Calculated properties

crystal; case; theory; remark; result
GaN (wurtzite), Zn content 4.17% and Hf content 4.17% of cation sites; cell and ions relaxed to zero stress, single Ga₄₄Zn₂Hf₂N₄₈ SQS cell; HSE06; not checked against measurements; "a-axis length 3.205 Å; lattice parameter c 5.192 Å"
bare (110) face of molybdenum; "reaction Mo(NtBu)2(NMe2)2 → Mo(NtBu)(NMe2)2* + NtBu* (Mo(NtBu)2(NMe2)2 = bis(tert-butylimido)bis(dimethylamido)molybdenum) at a full inhibitor layer of acetylacetone (enol) (bound by Hacac → C5H7O2* + ½ H2; 3.3 per nm²), less one molecule per cell,, 1.54 nm² supercell, gas pressure 10 Pa"; transition-state theory on optB88-vdW//r2SCAN+rVV10; "not checked against measurements; from a constrained structure, not a true saddle; its electronic state is in doubt; with estimated vibrations"; decadic logarithm of the rate coefficient in s⁻¹ for reaction out of the adsorbed state at 250 °C -36.2
gaseous CH2OMe; name: methoxymethyl radical; ωB97M-V//ωB97X-D3(BJ); not checked against measurements; "IE_v 7.60 eV; adiabatic electron affinity (rearranged anion) 1.77 eV; E(neutral) − E(anion) at the rearranged anion geometry 1.72 eV"
Sc-doped wurtzite AlN with Sc on 25% of cation sites; (0001) epitaxial film, +1% biaxial strain, alloy modeled by one Al₃₆Sc₁₂N₄₈ SQS; r2SCAN+rVV10; -; "effective coordination number of aluminum 4.0; average bond distance of Al to its bonded neighbors 1.909 Å; effective coordination number of scandium 4.0; average bond distance of Sc to its bonded neighbors 2.083 Å; effective coordination number of nitrogen 3.8; average bond distance of N to its bonded neighbors 1.938 Å"
fluorinated monoclinic HfO₂(1̄11) with a surface F density of 18.3 × 10¹⁴ cm⁻²; "Al atom (in CH3Al; bonded to C, and to 3 F of the surface) of reacted AlMe3 (split into CH3Al (on F) and C2H6 (with no bond to the surface)), at a coverage of 0.76/nm²"; PBEsol ΔSCF on r2SCAN+rVV10 geometries; "its lab check passed, but had no case like this; the surface is metastable, as it has a lower form; its calibration, in a metal, may not carry over; other products may be lower"; Al 2p3/2 binding energy (referenced to the vacuum level of the adsorbate-free surface, calibrated to one measured line) 82.22 eV
two-atom system of uncharged P and Ge in free space; pair energy minus the sum of the isolated-atom energies, lowest state found; scalar-relativistic CCSD(T); not checked against measurements; "interatomic potential at 1.1 Å 47.95 eV; interatomic potential at 1.2 Å 30.87 eV; interatomic potential at 1.3 Å 19.05 eV; interatomic potential at 1.4 Å 10.87 eV; interatomic potential at 1.5 Å 5.331 eV; interatomic potential at 1.6 Å 1.695 eV"
a-InGaZnO (In:Ga:Zn = 5:1:6); "Ga atom (bonded to 4 O; 3.24 Å from the defect) at an O vacancy (charge +2; the missing O was bonded to 2 In and 2 Zn; nearest metals Zn at 2.3 Å, In at 2.4 Å, Zn at 2.5 Å, In at 2.6 Å and Zn at 3.0 Å)"; r2SCAN; "not checked against measurements; a learned potential made the glass; without the cell's charged background, about 0.2 eV higher per unit of positive charge; with the core hole its sign may differ"; "initial-state contribution to the Ga 1s binding energy shift from the average over Ga atoms in the defect-free film 0.23 eV; Ga 1s BE shift (initial state only, same atom, defective minus pristine) 0.22 eV"
aqueous conversion of [Cu(C4H2O4)(H2O)3] (square pyramidal, doublet, ligand bound by 2 carboxyl O) to [Cu(C4H2O4)(H2O)2] (square planar, doublet, ligand bound by 2 carboxyl O); "balanced by liquid water; ligand, in any protonation state: maleate"; PBE0-D3(BJ)/SMD//B3LYP-D4 with no outer waters; not checked against measurements; standard Gibbs energy change at 25 °C 4.5 kJ/mol